DFT-r2SCAN gives the Ni₃Ge/ZnSe(110) contact an interface energy of 1.57 J m-2.

DFT-r2SCAN gives PtSi(110)/Si(111) contact with Se dopant atoms on interfacial Si sites (1.3×10¹⁴ per cm²) (remark: an idealized interface; this method failed its lab check) a ΦBn of 0.33 eV and a Schottky barrier height for holes of 0.44 eV.

r2SCAN+rVV10 gives a film of Co₂FeSi(110) (Fm3̄m) on HgCdTe₂(100) (P4̄m2) [zincblende (110)] (remark: this method failed a lab check: work of separation) a work of separation (WoS) of 1.48 J m-2.

r2SCAN+rVV10 predicts that a film of Cu₂CdSnTe₄(001) (I4̄2m) on BaO(100) (Fm3̄m) has a work of separation (WoS) of 0.58 J m-2, a shortest nearest-neighbour distance across the interface of 1.88 Å and an interface dipole potential step ΔV of 1.45 eV.

r2SCAN+rVV10 gives Cmcm TaB(010) on P42/nmc HfO2(001) a shortest nearest-neighbour distance across the interface of 2.00 Å and an interface dipole potential step ΔV of -0.13 eV.

r2SCAN with HSE06 band edges gives the TiNi₂Ga/BeTe(110) contact (remark: this method failed its lab check) an n-type barrier height of 1.57 eV and a p-type barrier height of 0.84 eV.

HSE06 with spin–orbit coupling predicts that AlSb/In0.875Ga0.125As0.875Sb0.125 on GaSb(001) has a CBO (second layer relative to the first layer) of -1.366 eV, a VBO (first layer relative to the second layer) of 0.052 eV, a computed energy gap of the first layer of 1.456 eV and a computed energy gap of the second layer of 0.143 eV.

dielectric-dependent PBE0 gives an amorphous AlN₀.₁₄O₁.₂₉/Si₃Ge stack (remark: a learned potential made the glass; this method failed its lab check) a computed gate dielectric bandgap of 6.480 eV.

DFT-r2SCAN gives TiPt3 on 3C-SiC(001) an interface energy of 1.12 J m-2.

DFT-r2SCAN gives V3Si on BeTe(001) an interface energy of 1.36 J m-2.

r2SCAN+rVV10 gives P4/mmm BaNb7O9(001) on Fm-3m ZrO2(111) a shortest nearest-neighbour distance across the interface of 2.16 Å and an interface dipole potential step ΔV of -0.41 eV.

r2SCAN with HSE06 band edges predicts that Ta2Ni on AlGaN2(0001) (remark: this method failed its lab check) has an n-type barrier height of 1.22 eV and a p-type barrier height of 2.96 eV.